Within DFT (PBEsol), Ge3Pd2Si3Sr2 in C2 is found to have a density of states within about 0.4 eV of the Fermi level of 0.335 states/eV per atom and an energy of mixing from SrPdSi3 and SrPdGe3 in the I4mm structure of 6.814 meV/atom. Within optB86b-vdW, a neutral interstitial hydrogen atom (H_i) in C2IrU2 in I4/mmm (cell size N_atoms = 25) is found to have a density of states within about 0.4 eV of the Fermi level of 1.527 states/eV per atom, a spin polarisation near the Fermi level of 39.55 %, a net spin moment of the cell of 8.161 μB and a largest spin moment on one atom of 0.977 μB. Within HSE06 hybrid DFT, a cobalt dopant on a ruthenium site (Co_Ru) in Ga3Mg3Ru2 in P-62m (1 in every 6 substituted) is found to have a density of states within about 0.4 eV of the Fermi level of 0.371 states/eV per atom. Within r2SCAN meta-GGA, a neutral molybdenum-on-tungsten antisite defect (Mo_W) (next to 6 Ag, 2 Ir and 4 W) in AgIrMoW in Pmm2 (cell size N_atoms = 32) is found to have a density of states within about 0.4 eV of the Fermi level of 0.709 states/eV per atom. Within DFT (PBEsol), a neutral tellurium vacancy (V_Te) (next to 1 Hf and 2 Ti) in a sheet of Hf2Se4Te2Ti (cell size N_atoms = 27) is found to have a density of states within about 0.4 eV of the Fermi level of 0.423 states/eV per atom. HfInZr6 in P-6m2 was studied in DFT (PBEsol), where its density of states within about 0.4 eV of the Fermi level equals 0.994 states/eV per atom. Within HSE06 hybrid DFT, a gold dopant on a ruthenium site (Au_Ru) (8-fold site) in Ru3Y3Zn8 in C2/m (1 in every 6 substituted) is found to have a density of states within about 0.4 eV of the Fermi level of 0.494 states/eV per atom. Within DFT-LDA, Cu3Ga4InY2 in C222 is found to have a density of states within about 0.4 eV of the Fermi level of 0.368 states/eV per atom. Within r2SCAN meta-GGA, a tin dopant on an indium site (Sn_In) in Hg2In2Sr in I4/mmm (1 in every 10 substituted) is found to have a density of states within about 0.4 eV of the Fermi level of 0.368 states/eV per atom. Within TM, a neutral tantalum vacancy (V_Ta) in O9Sr3Ta2Ti in P-3m1 (cell size N_atoms = 30) is found to have a density of states within about 0.4 eV of the Fermi level of 0.420 states/eV per atom. Within HSE06 hybrid DFT, an aluminum dopant on a gallium site (Al_Ga) (7-fold site) in Cu2Ga7Y3 in C2/m (1 in every 21 substituted) is found to have a density of states within about 0.4 eV of the Fermi level of 0.257 states/eV per atom. Pb substituting for In (site 2 of 2) in Ni6In2SnSb in P2 (1 in 6) was studied in rev-vdW-DF2, where its density of states within about 0.4 eV of the Fermi level equals 0.602 states/eV per atom. A lead dopant on a germanium site (Pb_Ge) in tetragonal Ge2Mo (1 in every 18 substituted) was studied in r2SCAN+rVV10 (remark: doubtful: the average over energy may be far from the value at the Fermi level itself, and can even change the other way), where its density of states within about 0.4 eV of the Fermi level equals 0.211 states/eV per atom. A neutral Pd interstitial in Ti4PdS8 in C2/m (26-atom cell) was studied in HSE06 hybrid DFT, where its density of states within about 0.4 eV of the Fermi level equals 0.214 states/eV per atom. A neutral ruthenium-on-cobalt antisite defect (Ru_Co) in CoRu3TaTi3 in P4mm (cell size N_atoms = 32) was studied in DFT (PBEsol), where its density of states within about 0.4 eV of the Fermi level equals 0.564 states/eV per atom, its spin polarisation near the Fermi level equals 7.52 %, its net spin moment of the cell equals 4.838 μB and its largest spin moment on one atom equals 1.275 μB. Within rev-vdW-DF2, Mo2NbSe6Te2V in Imm2 is found to have a density of states within about 0.4 eV of the Fermi level of 0.462 states/eV per atom, a spin polarisation near the Fermi level of -8.96 %, a largest spin moment on one atom of 0.925 μB and an energy of mixing from NbMoSe3Te and VMoSe3Te in the Imm2 structure of 4.988 meV/atom. B13C2 in R-3m was studied in HSE06 hybrid DFT, where its density of states within about 0.4 eV of the Fermi level equals 0.179 states/eV per atom. Within SG4, a palladium dopant on a rhodium site (Pd_Rh) in CuRh2Si in Fm-3m (1 in every 16 substituted) is found to have a density of states within about 0.4 eV of the Fermi level of 0.408 states/eV per atom. Si4CGe3 in P-4m2 was studied in r2SCAN meta-GGA, where its density of states within about 0.4 eV of the Fermi level equals 0.060 states/eV per atom. A neutral interstitial oxygen atom (O_i) in Sn2Ta in P3_112 (cell size N_atoms = 27) was studied in r2SCAN+D3(BJ)-ATM, where its density of states within about 0.4 eV of the Fermi level equals 0.379 states/eV per atom. A neutral Ta vacancy (16-fold site) in Ta12V in R-3m (52-atom cell) was studied in SCAN+rVV10, where its density of states within about 0.4 eV of the Fermi level equals 0.979 states/eV per atom. Pt substituting for Ni in SrNiCuZn in R3m (1 in 8) was studied in HSE12s, where its density of states within about 0.4 eV of the Fermi level equals 0.366 states/eV per atom. Within TM, Mn3Fe8Si5 in Pm-3m (remark: doubtful: the average over energy may be far from the value at the Fermi level itself, and can even change the other way) is found to have a density of states within about 0.4 eV of the Fermi level of 0.609 states/eV per atom. Within r2SCAN meta-GGA, a cadmium dopant on a gallium site (Cd_Ga) (site 1 of 3) in Au4Ga3Sn3 in P3m1 (x_Cd = 8.33%) is found to have a density of states within about 0.4 eV of the Fermi level of 0.338 states/eV per atom. A ruthenium dopant on an iron site (Ru_Fe) (site 3 of 3) in Fe12Sc in I4/mmm (1 in every 24 substituted) was studied in r2SCAN meta-GGA, where its density of states within about 0.4 eV of the Fermi level equals 0.653 states/eV per atom, its spin polarisation near the Fermi level equals -17.90 %, its net spin moment of the cell equals 55.64 μB and its largest spin moment on one atom equals 2.743 μB. Within HSE12s, Ga2Mg5 in C2/c is found to have a density of states within about 0.4 eV of the Fermi level of 0.292 states/eV per atom. Within r2SCAN+rVV10, AgCu2Cl4 in P-42m is found to have a density of states within about 0.4 eV of the Fermi level of 0.599 states/eV per atom, a spin polarisation near the Fermi level of -61.02 % and a largest spin moment on one atom of 0.335 μB. Within HSE06 hybrid DFT, a neutral titanium vacancy (V_Ti) in InTiZr2 in P4/mmm (cell size N_atoms = 32) is found to have a density of states within about 0.4 eV of the Fermi level of 0.825 states/eV per atom. Within HISS, a neutral native lanthanum interstitial (La_i) in BiLa2Te in I4_1/amd (cell size N_atoms = 32) is found to have a density of states within about 0.4 eV of the Fermi level of 0.449 states/eV per atom. Within HSE06 hybrid DFT, Au2RuZr in P4/mmm (remark: doubtful) is found to have a density of states within about 0.4 eV of the Fermi level of 0.138 states/eV per atom. Se substituting for Te in Nb3Te in Pm-3n (25% Se) was studied in LAK, where its density of states within about 0.4 eV of the Fermi level equals 0.524 states/eV per atom. MoNi3Ru4 in Pmm2 was studied in vdW-DF2, where its density of states within about 0.4 eV of the Fermi level equals 1.387 states/eV per atom.